Calculated properties

[HSE12] Ca3PbF8 in Pm-3m (remark: doubtful: it includes the strain energy of another functional's geometry): mixing energy relative to CaF2 and PbF2 in the Fm-3m structure = 19.02 meV atom⁻¹